At the HSE06+D3 level, a two-dimensional crystal of AuPS<sub>2</sub> [Pm] (layer count 3) shows a calculated band gap of 1.3 eV. At the HLE17 level, the (010) surface of BaAgSbSe3 [P21/m] (8.5 Å film) shows a calculated band gap of 1.5 eV. According to HSE06, Y<sub>3</sub>MnAl<sub>3</sub>SiGe [P-6] has a calculated band gap of 0.0 eV. At the PBE0 level, Cs3AgAuI [C2/c] shows a calculated band gap of 2.8 eV. At the HSE06 level, the (110) surface of TiMo2Al [F-43m] (8.8 Å film) shows a calculated band gap of 0.0 eV. At the PBEsol level, the (100) face of Cs<sub>3</sub>TaO<sub>4</sub> [I-42m] (thickness t = 12.2 Å) shows a calculated band gap of 3.0 eV. According to HSE06, a (001) slab of CrPd<sub>4</sub> (~8 Å thick, outermost Cr replaced by V) has a calculated band gap of 0.0 eV. According to HISS, the (101) surface of Ta3WRu2 [P4/mmm] (9.0 Å film) has a calculated band gap of 0.0 eV.